Calculated properties

A (110)-oriented surface of Te2SeO7 (Pmn2_1, no. 31) (O-terminated, with O and O beneath) was studied in r2SCAN+rVV10, where its tensile surface stress averaged over directions equals 0.3 N/m.